Calculated properties

We ran PET-MAD-S 1.6 (machine-learned potential) on RbMgH2F (P4/mmm) and found that its G_VRH is 39.00 GPa, its Hill Young's modulus EH is 90.70 GPa, its C11 is 73.02 GPa, its C12 is 25.65 GPa, its C13 is 25.07 GPa and its C33 is 112.8 GPa.
When LaCu4Pd (F-43m) is calculated with TM, the formation energy per atom is -0.24 eV per atom.